Calculated properties

## reaction of water with Si(SiH₃)₃-Cl (a cluster model for silicon previously etched with a halogen) that breaks the Si-Cl bond in aqueous solution, 6 further explicit waters, in pure water, direct path with no adduct
B3LYP-D4/C-PCM results
remark: this method missed its lab check
Gibbs free energy increase at 25 °C between the two points that define the ωB97M-V barrier: 42.4 kJ mol⁻¹

## the aqueous cleavage of the Zr-O bond of Zr(OH)3-OZr(OH)3 (a cluster model of ZrO2) by OH⁻, 2 further explicit waters, etchant at 1 mol/L, hydrolysis
B3LYP-D4/C-PCM results
remark: this method missed its lab check; the metal has fewer neighbors than in many solids, so may react far more easily than its film; the metal may hold too few waters; ωB97M-V's barriers on metals are below measured ones; forms with a further bridge, which can be much lower, were left out
Gibbs free energy increase at 25 °C between the two points that define the ωB97M-V barrier: 45.3 kJ mol⁻¹

## Si–O bond cleavage in Si(OSiH₃)₃-OH (a cluster model of SiO₂) by NH₂O⁻ in aqueous solution, 3 further explicit waters, etchant at 1 mol/L, associative path
B3LYP-D4/C-PCM results
remark: this method missed its lab check
Gibbs free energy increase at 25 °C between the two points that define the ωB97M-V barrier: 105.0 kJ mol⁻¹

## aqueous cleavage of the Si-Ge bond of Si(OH)-Ge at a corner of a ten-atom cage cut from silicon and capped with H, as on a (111) face, with Si elsewhere (a cluster model of SiGe) by HF, 3 further explicit waters, etchant at 1 mol/L, associative path
B3LYP-D4/C-PCM results
remark: this method missed its lab check; rough, as its top isn't a saddle; ωB97M-V's barriers for Ge and SiGe are far above those from measured etch rates
Gibbs free energy increase at 25 °C between the two points that define the ωB97M-V barrier: 79.2 kJ mol⁻¹

## cleavage of the Nb–O bond by HF in water for the NbO(OH)₂-ONbO(OH)₂ cluster model of Nb₂O₅, 3 further explicit waters, etchant at 1 mol/L, a path on which the metal first binds the new group
B3LYP-D4/C-PCM results
remark: this method missed its lab check; the metal has fewer neighbors than in many solids, so may react far more easily than its film; the metal may hold too few waters; ωB97M-V's barriers on metals are below measured ones; forms with a further bridge, which can be much lower, were left out
Gibbs free energy increase at 25 °C between the two points that define the ωB97M-V barrier: 31.5 kJ mol⁻¹

## oxidation of the Si-Ge bond of SiH₂(OH)-GeH₃, a molecular model of SiGe, by CH₃C(O)OOH with HF in aqueous solution, 3 further explicit waters, etchant at 1 mol/L, its parts already together, multistep oxidation
B3LYP-D4/C-PCM results
remark: this method missed its lab check; ωB97M-V's barriers for Ge and SiGe are far above those from measured etch rates
Gibbs free energy increase at 25 °C between the two points that define the ωB97M-V barrier: 86.7 kJ mol⁻¹

## the aqueous cleavage of the Si-O bond of Si(CH3)2(OH)-OSi(OH)3 (a cluster model of a low-k organosilicate) by HO2⁻ (keeping its O-O bond), 3 further explicit waters, etchant at 1 mol/L, associative path
B3LYP-D4/C-PCM results
remark: this method missed its lab check
Gibbs free energy increase at 25 °C between the two points that define the ωB97M-V barrier: 81.9 kJ mol⁻¹

## the aqueous cleavage of the Sn-N bond of Sn(OH)3-NHSn(OH)3 (a cluster model of the oxidised surface of a nitride of Sn) by HF2⁻, 3 further explicit waters, etchant at 1 mol/L, a path on which the metal first binds the new group
B3LYP-D4/C-PCM results
remark: this method missed its lab check; the metal has fewer neighbors than in many solids, so may react far more easily than its film; the metal may hold too few waters; ωB97M-V's barriers on metals are below measured ones; forms with a further bridge, which can be much lower, were left out
Gibbs free energy increase at 25 °C between the two points that define the ωB97M-V barrier: 77.1 kJ mol⁻¹